Computed values

[r2SCAN+SOC] Ti3N [P6_322]: V/N = 13.8 Å3/atom